Computed values

Q: What does r2SCAN on HSE06 geometries give for interstitial Ag in α-Al2O3 (space group R-3c) (charge 0, spin 1/2, about C3 symmetry) (remark: this charge is never the stable one)?
A: The total spin population on the Ag atoms is 0.18 electrons, the total spin population on the Al atoms is 0.34 electrons and the total spin population on the O atoms is 0.48 electrons.

Q: What does DD-PBE0 on HSE06 geometries give for an Ag atom occupying a Zn lattice site neighboring a Zn vacancy in wurtzite ZnO (charge 0, spin 1/2, about Cs symmetry)?
A: The total spin population on the Ag atoms is 0.00 electrons, the total spin population on the O atoms is 0.99 electrons and the total spin population on the Zn atoms is 0.01 electrons.

Task: estimate the PBEsol on HSE06 geometries result for an Ag atom occupying a Hf lattice site in m-HfO2 (charge +2, spin 1/2, about C1 symmetry).
Answer: total spin population on the Ag atoms 0.00 electrons, total spin population on the Hf atoms -0.03 electrons and total spin population on the O atoms 1.03 electrons

Task: estimate the HSE06 hybrid DFT result for an Ag atom occupying a Hf lattice site in ordered Hf0.5Zr0.5O2 (space group Pc, #7) (polar orthorhombic phase, Hf and Zr in alternate (001) planes, charge -2, spin 1/2, about C1 symmetry).
Answer: total spin population on the Ag atoms 0.53 electrons, total spin population on the Hf atoms 0.01 electrons, total spin population on the O atoms 0.46 electrons and total spin population on the Zr atoms 0.00 electrons